DFT results

CsAgO (I4/mmm) was studied in PBE, where its ΔEf equals -0.80 eV/atom.
SbRuO3 (P4mm) was studied in PBEsol, where its ΔEf equals -0.81 eV/atom.
Within PBEsol, Re3As2S3 (P-62m) is found to have a ΔEf of 0.16 eV/atom.
Within MACE-MPA-0 (machine-learned potential), MnPtNiGa (F-43m) is found to have a ΔEf of -0.41 eV/atom.